{"compound": "YAu2Al4Si", "space_group": "P4/nmm", "system": "neutral Al-on-Au antisite (8-fold site), 32-atom cell", "method": "DFT (r2SCAN)", "average DOS within approximately ±0.4 eV of the Fermi level [states/eV per atom]": 0.234}
{"compound": "Se2 Te1", "space_group": "C2/m, no. 12", "method": "rVV10", "mean atomic volume [Å^3/atom]": 28.6}
{"compound": "MoCo3Al2", "space_group": "P4/mmm", "method": "PET-OMat-S (machine-learned potential)", "formation energy [eV per atom]": -0.39}
{"compound": "La1 Ni4 Sc1", "space_group": "F-43m, no. 216", "system": "zirconium replacing scandium, 1 out of 4", "method": "r²SCAN+rVV10", "average DOS within approximately ±0.4 eV of the Fermi level [states/eV per atom]": 0.676}
{"compound": "Fe1 Ir2 Ti3", "space_group": "P4/mmm, no. 123", "method": "HLE17", "average DOS within approximately ±0.2 eV of the Fermi level [states/eV per atom]": 0.991}
{"compound": "Zr4Ru7Si6", "space_group": "Im-3m", "system": "Hf substituting for Zr, 1 in 8", "method": "OFR2", "remark": "doubtful: it includes the strain energy of another functional's geometry", "substitution energy [eV]": 0.05}
{"compound": "Ba8 Ir1 O2", "space_group": "P-1, no. 2", "system": "neutral carbon interstitial, relative to the pure elements, supercell of 33 atoms", "method": "DFT (r2SCAN)", "ΔEf [eV]": 1.48}
{"compound": "Ge1 Sn1 Te3", "system": "indium replacing germanium in a sheet, 1 out of 6", "method": "DFT (r2SCAN)", "remark": "doubtful: the average over energy may be far from the value at the Fermi level itself, and can even change the other way", "average DOS within approximately ±0.4 eV of the Fermi level [states/eV per atom]": 0.377}
{"compound": "Y3PtZn2", "space_group": "P-3m1", "system": "neutral H interstitial, 36-atom cell, from the pure elements", "method": "SevenNet-0 (machine-learned potential)", "ΔEf [eV]": -0.36}
{"compound": "Mn2 Zn5", "system": "(001) thin film, thickness ≈ 10 Å, indexed as {11-23} in the underlying hexagonal cell, Ni substituted for the outermost Mn", "method": "DFT (r2SCAN)", "net magnetization [μB per atom]": 0.72}
{"compound": "Au1 Ga1 Zn4", "space_group": "P4/mmm, no. 123", "method": "PET-OMat-S (machine-learned potential)", "Hill-averaged shear modulus GH [GPa]": 18.25, "E_VRH [GPa]": 50.79, "C11 [GPa]": 80.75, "C12 [GPa]": 77.13, "C13 [GPa]": 49.44, "C33 [GPa]": 221.1}
{"compound": "K2NiF4-type Ca2SiO4", "space_group": "I4/mmm", "system": "(001) surface, 11.6 Å film", "method": "TASK", "E_vac − E_VBM [eV]": 3.82}